First-principles data

We ran AM05 on In3PAs2 (11-20) (P3m1) (4.3 Å thick layer) (remark: doubtful: it includes the strain energy of another functional's geometry) and found that its γ_surf is 0.4 J/m².
We ran GGA-PBE on Ti4C3N (11-20) (R-3m) (7.6 Å thick layer) (remark: doubtful: it includes the strain energy of another functional's geometry) and found that its γ_surf is 3.5 J/m².
When D023 zirconium trialuminide (100) (10.0 Å thick layer) is calculated with PET-OMAD-S (machine-learned potential), the γ_surf is 1.7 J/m².
We ran GGA-PBE on LaCu2 (11-20) (P6/mmm) (10.7 Å thick layer) (remark: doubtful: it includes the strain energy of another functional's geometry) and found that its γ_surf is 1.1 J/m².
We ran PBE+D3(BJ) on β-silicon nitride (0001) (7.3 Å thick layer) (remark: doubtful: it includes the strain energy of another functional's geometry) and found that its γ_surf is 3.0 J/m². When Si3N4 (phase not stated) is measured, the mean surface energy is 1.8 J/m² (clean powder surface).
We ran GGA-PBE on the (010) face of CaV2O6 (calcium metavanadate) (C2/m) (5.5 Å thick layer) and found that its γ_surf is 0.3 J/m².
When the (11-20) face of ZnSiN2 (zinc silicon nitride) (R3m) (9.3 Å thick layer) is calculated with PBE+D3(BJ) (remark: doubtful: it includes the strain energy of another functional's geometry), the γ_surf is 1.4 J/m².
We ran r²SCAN on SrCu2Sb2 (100) (P4/nmm) (9.0 Å thick layer) (remark: doubtful: it includes the strain energy of another functional's geometry) and found that its γ_surf is 0.6 J/m².
We ran PET-MAD-S 1.6 (machine-learned potential) on SnSi2CGe2 (100) (Imm2) (7.7 Å thick layer) and found that its γ_surf is 1.2 J/m².
We ran RPBE on orthorhombic nickel germanide (001) (11.5 Å thick layer) and found that its γ_surf is 1.3 J/m².
When CoNi2Cu (110) (Pmm2) (6.0 Å thick layer) is calculated with SevenNet-0 (machine-learned potential), the γ_surf is 1.6 J/m².
We ran SevenNet-0 (machine-learned potential) on NbMo2 (0001) (P-3m1) (11.2 Å thick layer) and found that its γ_surf is 3.1 J/m².
When Ga3PAsSb (11-20) (P3m1) (6.1 Å thick layer) is calculated with PET-OMat-S (machine-learned potential), the γ_surf is 0.5 J/m².
When the (100) face of CaMnO3 (calcium manganite) (Pnma) (8.0 Å thick layer) is calculated with GGA-PBE (remark: not the ground state), the γ_surf is 1.0 J/m².
We ran PET-MAD-S 1.6 (machine-learned potential) on the (001) surface of Zr2N (P42/mnm) (6.6 Å film) and found that its γ_surf is 2.3 J/m².
We ran GGA-PBEsol on the (010) surface of VMnAlB2 (Amm2) (4.4 Å film) (remark: doubtful) and found that its γ_surf is 3.5 J/m².